Computed values

- SnGe (space group F$\bar{4}$3m), at 1.5 GPa: PBEsol density of states at the Fermi level 0.028 states/eV per atom
- PtZnGe$_2$ (space group P$\bar{3}$m1): LDA density of states at the Fermi level 0.419 states/eV per atom, mean Fermi velocity 7.833 10⁵ m/s
- ZnSiPBi (space group R3m), at 1 GPa: PBEsol+D3(BJ) (remark: doubtful: the k-mesh, or the interpolation on it, may be too coarse) density of states at the Fermi level 0.639 states/eV per atom, mean Fermi velocity 5.194 10⁵ m/s
- TiSnS$_2$Se$_2$, sheet, isotropic in-plane strain of +3%: revPBE density of states at the Fermi level 0.224 states/eV per atom
- GeSb (space group P4/mmm): r2SCAN density of states at the Fermi level 0.502 states/eV per atom, mean Fermi velocity 12.23 10⁵ m/s
- PtIr3Sn4 (space group R3): r2SCAN density of states at the Fermi level 0.424 states/eV per atom
- γ-MoC (space group P$\bar{6}$m2): PBE density of states at the Fermi level 0.208 states/eV per atom, mean Fermi velocity 5.636 10⁵ m/s
- rocksalt TaC (space group Fm$\bar{3}$m), -1.5% [111] uniaxial strain: PBE density of states at the Fermi level 0.316 states/eV per atom, mean Fermi velocity 9.585 10⁵ m/s, uniaxial stress, positive in tension -6.534 GPa